DFT results

Compound, Space group, Theory, Remark, Result
Hf3Te2, I4/mmm, r2SCAN+rVV10, -, percent change of axes for 1 percent of volume (a) 0.13; percent change of axes for 1 percent of volume (c) 0.74
Ta3VO8, Cm, r2SCAN+U, -, percent change of axes for 1 percent of volume (a) 0.50; percent change of axes for 1 percent of volume (b) 0.09; percent change of axes for 1 percent of volume (c) 0.44
LaPt2B, P6222, r²SCAN, -, percent change of axes for 1 percent of volume (a) 0.24; percent change of axes for 1 percent of volume (c) 0.52
BaMg(CO3)2, R-3c, r²SCAN, -, percent change of axes for 1 percent of volume (a) 0.12; percent change of axes for 1 percent of volume (c) 0.76
InOF, Fddd, r²SCAN, -, percent change of axes for 1 percent of volume (a) 0.45; percent change of axes for 1 percent of volume (b) 0.25; percent change of axes for 1 percent of volume (c) 0.30
Sc2In, P63/mmc, r²SCAN, "In frozen waves, with the same functional and other k-points, the mode nearest to the one at 104 cm⁻¹ lies at 90, so that frequency is doubtful", percent change of axes for 1 percent of volume (a) 0.31; percent change of axes for 1 percent of volume (c) 0.38
Cu3AsO4, I-42m, r²SCAN, -, percent change of axes for 1 percent of volume (a) 0.34; percent change of axes for 1 percent of volume (c) 0.32
rhombohedral Sb, R-3m, r2SCAN+rVV10, -, percent change of axes for 1 percent of volume (a) 0.14; percent change of axes for 1 percent of volume (c) 0.71